Compound  Symmetry  System  Method  Remark  Result
LaCoAl(001) surface  P21/c  10.1 Å thick film  DFT-PBEsol  -  specific surface energy 1.39 J/m^2
VNi3(10-10) surface  P63/mmc  8.5 Å thick film  HISS  -  theoretical band gap 0.00 eV
Sr2CuCrO3S(100) surface  P4/nmm  9.7 Å thick film  sX-LDA  -  magnetic moment 0.38 μ_B/atom
Ti2TaB6  P-31m  -  DFT-HSE06  -  average DOS within approximately ±0.4 eV of the Fermi level 0.185 states/eV per atom
Y5AsSb4(110) surface  I4/mmm  12.1 Å thick film  vdW-DF3-opt1  doubtful: it includes the strain energy of another functional's geometry  specific surface energy 0.73 J/m^2
ScInAl2N4  C2/m  -  DFT-PBEsol  doubtful  harmonic mean of the directional hole effective masses 0.529 m_0
InB3N4  P3m1  -  optB88-vdW  -  theoretical largest spacing between adjacent energy levels near the Fermi level 0.280 eV; theoretical HOMO-LUMO energy gap ΔEHL 0.000 eV
Ca3Au4Zn2In2  P-3m1  neutral Au interstitial, 33-atom cell  DFT-PBEsol  -  average DOS within approximately ±0.4 eV of the Fermi level 0.439 states/eV per atom
Co2Ga2Sn(0001) surface  P-3m1  4.9 Å thick film  r²SCAN+rVV10  -  specific surface energy 1.75 J/m^2
TaWN  P4/nmm  Sb atom occupying a Ta lattice site, 1 in every 8 substituted  r²SCAN+SOC  -  substitution energy E_sub 5.49 eV
Sc4AsSbBi2  P2/m  Te atom occupying a Sb lattice site, 1 in every 4 substituted  DFT-PBEsol  -  average DOS within approximately ±0.4 eV of the Fermi level 0.292 states/eV per atom
Pd5PtAl2  I4/mmm  -  EAM (force field)  -  bulk modulus B0 157 GPa
Sc2TiNbGe2(001) surface  P-4m2  14.6 Å thick film  DFT-PBEsol  -  theoretical band gap 0.00 eV
La2PdCuGe2  P-6m2  -  r²SCAN+SOC  -  average DOS within approximately ±0.2 eV of the Fermi level 0.491 states/eV per atom
VMoMnFeAl  R3m  neutral V-on-Al antisite, 35-atom cell  DFT-PBEsol  -  average DOS within approximately ±0.4 eV of the Fermi level 0.724 states/eV per atom
MgAu5Al  P4/mmm  Ag atom occupying an Au lattice site (12-fold site), 1 in every 20 substituted  AM05  doubtful: it includes the strain energy of another functional's geometry  substitution energy E_sub 0.20 eV
Eu2CuAu3Ge4  C222  -  DFT-PBEsol  -  calculated density 10.73 g/cm^3; average nearest-neighbour interatomic distance 2.647 angstrom; length of lattice vector a 6.109 angstrom; lattice parameter b 10.37 angstrom; unit-cell edge length c 6.099 angstrom; average distance d_avg from Cu to the 4 nearest atoms 2.479 angstrom
W2Mo3S6Se4  Cm  freestanding sheet, 1 monolayer  optB88-vdW  doubtful: it includes the strain energy of another functional's geometry  formation energy -0.79 eV/atom
VB  I41/amd  (110) surface, 6.3 Å film  DFT-PBEsol  -  average DOS within approximately ±0.2 eV of the Fermi level 0.561 states/eV per atom
PtAl5  I4/mcm  Ir atom occupying a Pt lattice site, 1 in every 4 substituted  DFT-r2SCAN  doubtful  average DOS within approximately ±0.4 eV of the Fermi level 0.252 states/eV per atom
Nb2NiAl3(10-10) surface  P63/mmc  8.9 Å thick film  DFT-PBEsol  -  theoretical band gap 0.00 eV
Ba2Y2Ge2O  I4/mmm  -  SevenNet-0 (machine-learned potential)  -  lowest zone-center optical phonon frequency (negative if imaginary) -64.32 cm⁻¹
Ni2Ge (dinickel germanide)  P63/mmc  Cd atom occupying a Ge lattice site, 1 in every 12 substituted  DFT-HSE06  doubtful: it includes the strain energy of another functional's geometry  substitution energy E_sub 1.50 eV
Zr2ZnSi(010) surface  Amm2  7.6 Å thick film  DFT-r2SCAN  -  workfunction 3.84 eV
InGaAs2  P-4m2  -  PET-MAD-S 1.6 (machine-learned potential)  -  formation energy -0.39 eV/atom
SrHOBr(010) surface  C2/m  8.5 Å thick film  DFT-HSE06  -  specific surface energy 0.37 J/m^2
Sc4RhAu2Ag  R-3m  -  SevenNet-l3i5 (machine-learned potential)  -  V/N 19.2 A^3/atom
BaMgGa3(100) surface  I-4m2  13.5 Å thick film  DFT-HSE06  -  theoretical band gap 0.00 eV
Ag2CrO2(10-10) surface  P-3m1  5.0 Å thick film  PBEsol+U  -  magnetic moment 0.55 μ_B/atom
MgRu2B2  P4/mbm  -  DFT-PBEsol  -  average DOS within approximately ±0.4 eV of the Fermi level 0.390 states/eV per atom
Zn4STe3  I-42m  -  DFT-PBEsol  without LO-TO splitting  maximum zone-center phonon frequency (no LO-TO splitting) 288 cm⁻¹
Ca2SnTe3(10-10) surface  P-3m1  11.6 Å thick film  HISS  -  theoretical direct gap Eg,dir 1.390 eV